Sc₂ZrTaN₄ (P2/m)
functional: DFT-LDA
remark: doubtful: it includes the strain energy of another functional's geometry
E_form: -2.37 eV atom⁻¹

SrCaMg₂Cu₄ (P4/mmm), -2% uniaxial strain along [100]
functional: r2SCAN meta-GGA
V/N: 19.7 Å3/atom

Fe3Pt4Si (I4/mmm)
functional: DFT (PBEsol)
C13: 173.9 GPa
C33: 330.8 GPa
C44: 87.71 GPa
maximum spin magnetic moment on a single atom: 2.927 μB
isotropic Poisson ratio (VRH): 0.337
polycrystalline P-wave velocity: 4.763 km/s

Hf₄Te₅S (C2/m)
functional: DFT (PBEsol)
V/N: 24.7 Å3/atom

W₂Mo₄AlGa (P1)
functional: HSE06 hybrid DFT
density of states N(E) averaged over approximately EF ± 0.4 eV: 0.359 states/eV per atom

MnSnSe₄ (P2/m), spins parallel
functional: HISS
maximum spin magnetic moment on a single atom: 3.952 μB

NaUO₄ (R3̄m)
functional: r²SCAN+SOC
density of states N(E) averaged over approximately EF ± 0.2 eV: 0.244 states/eV per atom

C₁₉Cr₂Fe₃O₁₉Sb₂ (P1̄), -1% uniaxial strain along [010]
functional: r²SCAN+rVV10
longest C–neighbour distance in the first coordination sphere: 1.150 Å
mean ε_trans: 0.122 %

elpasolite Cs₂NaYbCl₆, +2.4% biaxial strain in the (001) plane, other dimensions held
functional: DFT (PBEsol)
remark: 4f levels left out
E(ε) − E(0): 4.495 meV/atom
average in-plane stress (tensile positive): 1.068 GPa

BaIn₃ (Pm3̄m)
functional: r2SCAN meta-GGA
density of states N(E) averaged over approximately EF ± 0.2 eV: 0.587 states/eV per atom
shear modulus (VRH average): 22.08 GPa
polycrystalline Young's modulus (Hill): 54.34 GPa
C11: 57.58 GPa
C12: 21.59 GPa
C44: 25.32 GPa

MgHg₃S₄ (R3m), +2.4% biaxial strain in the (0001) plane
functional: MACE-MPA-0+D3(BJ) (machine-learned potential)
E(ε) − E(0): 8.285 meV/atom
average in-plane stress (tensile positive): 2.186 GPa

C₆H₄INO (P2₁)
functional: CAM-B3LYP
calculated minimum direct band gap: 5.575 eV

Ni5PtAl2 (I4/mmm)
functional: SCAN+rVV10
net spin moment: 0.23 μ_B/atom

Cu₂HgSiS₂Se₂ (Fmm2)
functional: r2SCAN meta-GGA
remark: without LO-TO splitting
ω_max(Γ): 467 cm⁻¹

Sc₆ZnS₂ (P6̄2m), P-62m order with 67% unlike pairs
functional: PET-OMat-S (machine-learned potential)
energy difference ΔE with respect to the P6̄2m arrangement having 0% dissimilar-atom pairs: -18.13 meV/atom

MnMoP₂ (P6₃/mmc)
functional: r2SCAN meta-GGA
remark: doubtful
C44: 168.2 GPa
isotropic Poisson ratio (VRH): 0.203
polycrystalline P-wave velocity: 6.832 km/s
isotropic aggregate VS: 4.172 km/s
θD from elastic constants: 571.6 K